DFT results

## gaseous Se(NEtMe)(OH), name: (ethylmethylamido)(hydroxo)selenium
ωB97M-V//ωB97X-D3(BJ) results
remark: not checked against measurements
vertical IE: 8.56 eV
adiabatic electron affinity (AEA): 0.23 eV
vertical detachment energy of the anion: 2.03 eV

## gaseous Si2Me6, name: hexamethyldisilane
B2GP-PLYP-D3(BJ)//ωB97X-D3(BJ) results
remark: not checked against measurements
vertical IE: 8.61 eV
adiabatic ionisation potential (AIP): 7.72 eV

## gaseous ZnEt(iPr), name: ethyl(isopropyl)zinc
B2GP-PLYP-D3(BJ)//ωB97X-D3(BJ) results
vertical IE: 8.30 eV

## gaseous Ge(allyl)Cl3, name: (allyl)trichlorogermane
B2GP-PLYP-D3(BJ)//ωB97X-D3(BJ) results
remark: not checked against measurements
vertical IE: 9.88 eV
adiabatic ionisation potential (AIP): 9.27 eV
adiabatic electron affinity (AEA): 1.30 eV
vertical detachment energy of the anion: 3.12 eV